DFT results

At the r2SCAN on r2SCAN+rVV10 geometries level, a vacuum-separated Hf₀.₅Zr₀.₅O₂ (100) slab containing 6 cation planes and constructed from the antipolar orthorhombic structure (space group Pbca) (cations ordered in alternating Hf and Zr planes, 2 HCl added to each face of the 27 Å² surface cell, Miller indices for a 10.0 × 5.2 × 5.1 Å cell) (remark: not checked against measurements; the bare film is only metastable) shows a [E(slab + n HCl) − E(bare slab) − n E(HCl)]/n of -1.825 eV.
According to r2SCAN on r2SCAN+rVV10 geometries, a free-standing (101) film of 5 cation layers cut from tetragonal (P42/nmc) HfO2 (indexed on a 3.6 × 3.6 × 5.2 Å cell, with 1 × (O added as a peroxide) on each face per 45 Å² cell) (remark: not checked against measurements; the bare film is only metastable) has a reaction energy per O added to the bare film as a peroxide from O₂ (negative if favourable) of -0.097 eV.
At the one-shot HSE06 on r2SCAN+rVV10 orbitals and geometries level, a free-standing (010) film of 6 cation layers cut from polar orthorhombic (Pca21) ZrO2 (polar axis c, with 2 × (O replaced by 2 F) on each face per 27 Å² cell) (remark: not checked against measurements; the bare film is only metastable; it may have no barrier to the lower form; only metastable) shows an E(products) − E(reactants) per O replaced by 2 F when the clean slab reacts with HF and liberates H₂O of -2.294 eV and an ionization potential change ΔI compared with the bare slab (bulk valence band top to vacuum level, both faces averaged) of 1.19 eV.